{"formula": "Mg5Pt3", "sg": "I4/mcm", "case": "(101) surface, 11.7 Å film", "xc": "DFT (PBEsol)", "calculated energy gap [eV]": 0.00}
{"formula": "Rb2LiCrBr6", "sg": "P-3m1", "case": "(10-10) face, thickness t = 6.3 Å", "xc": "PBEsol+SOC", "calculated energy gap [eV]": 1.48}
{"formula": "Fe5Pt5Pd2", "case": "(100) film, about 12 Å thick (on the ordered crystal's own axes), with Ni for the outermost Fe", "xc": "hybrid DFT (HSE06)", "calculated energy gap [eV]": 0.00}
{"formula": "CsHgBrI2", "sg": "P21/m", "case": "(010) face, thickness t = 10.1 Å", "xc": "hybrid DFT (HSE06)", "calculated energy gap [eV]": 3.26}
{"formula": "cadmium diarsenide", "sg": "P41212", "case": "(001) face, thickness t = 15.4 Å", "xc": "WC", "calculated energy gap [eV]": 1.08, "experiment": "bulk CdAs2 (tetragonal, I4122): band gap 1.0 eV"}
{"formula": "YScSn", "sg": "P4/nmm", "xc": "DFT (r2SCAN)", "calculated energy gap [eV]": 0.00}
{"formula": "YScSe2", "sg": "P-3m1", "xc": "HISS", "calculated energy gap [eV]": 0.00}
{"formula": "Pd3Cu", "case": "(0001) film, about 9 Å thick, with Mn for the outermost Cu", "xc": "DFT (PBEsol)", "calculated energy gap [eV]": 0.00}
{"formula": "BaAuSn3", "sg": "I4mm", "xc": "DFT (PBEsol)", "calculated energy gap [eV]": 0.00}
{"formula": "CoNi2Zn", "sg": "I4/mmm", "xc": "PBEsol+DMFT", "calculated energy gap [eV]": 0.00}
{"formula": "RhPtAl2", "sg": "P4/mmm", "xc": "hybrid DFT (HSE06)", "calculated energy gap [eV]": 0.00}
{"formula": "Na4C4PN3", "sg": "Fmm2", "xc": "hybrid DFT (HSE06)", "calculated energy gap [eV]": 4.58}
{"formula": "Ti2Cu3Si", "sg": "P63/mmc", "case": "(10-10) face, thickness t = 4.2 Å", "xc": "hybrid DFT (HSE06)", "calculated energy gap [eV]": 0.00}
{"formula": "PdNiGe", "sg": "P-62m", "case": "(10-10) face, thickness t = 5.4 Å", "xc": "hybrid DFT (HSE06)", "calculated energy gap [eV]": 0.00}
{"formula": "Pd2Au2Bi", "sg": "P4/mbm", "xc": "DFT (PBEsol)", "calculated energy gap [eV]": 0.00}
{"formula": "YMoO3", "sg": "Pnma", "case": "(100) face, thickness t = 11.8 Å", "xc": "hybrid DFT (HSE06)", "remark": "not the ground state", "calculated energy gap [eV]": 1.21}
{"formula": "chalcopyrite copper aluminium disulphide", "xc": "WC", "calculated energy gap [eV]": 1.72, "experiment": "band gap 3.5 eV (chalcopyrite)"}
{"formula": "ScAgTe2", "sg": "P-421m", "xc": "hybrid DFT (HSE06)", "calculated energy gap [eV]": 1.02}
{"formula": "Sr3Al2Ge4", "sg": "C2/m", "case": "(110) face, thickness t = 15.8 Å", "xc": "BEEF-vdW", "calculated energy gap [eV]": 0.00}
{"formula": "Sc2ZrNiCu2AlGa2", "sg": "Amm2", "xc": "hybrid DFT (HSE06)", "calculated energy gap [eV]": 0.00}
{"formula": "CaZnAsH", "sg": "R-3m", "case": "(11-20) face, thickness t = 8.2 Å", "xc": "HISS", "calculated energy gap [eV]": 2.38}
{"formula": "orthorhombic potassium cyanide", "sg": "Pmmn", "case": "(001) face, thickness t = 15.8 Å", "xc": "N12-SX", "calculated energy gap [eV]": 6.38}
{"formula": "ordered In0.5Al0.5S", "sg": "C2/m", "xc": "DFT (LDA)", "calculated energy gap [eV]": 0.00}
{"formula": "LaAuGe", "sg": "P-6m2", "case": "(11-20) face, thickness t = 11.0 Å", "xc": "N12", "calculated energy gap [eV]": 0.00}